DFT results

* Ti4CoCu (#123): r2SCAN states at the Fermi level per eV per atom of its element (Ti 3d) 0.56, states at the Fermi level per eV per atom of its element (Co 3d) 0.29, states at the Fermi level per eV per atom of its element (Cu 3d) 0.092
* ScAu8Ga2 (#12): r2SCAN electrons per atom (filled shells, Sc 3d) 1.9, band centre from the Fermi level (filled shells, Sc 3d) -3.09 eV, electrons per atom (filled shells, Au 5d) 9.7, band centre from the Fermi level (filled shells, Au 5d) -4.90 eV, electrons per atom (filled shells, Ga 4s) 1.4, band centre from the Fermi level (filled shells, Ga 4s) -6.66 eV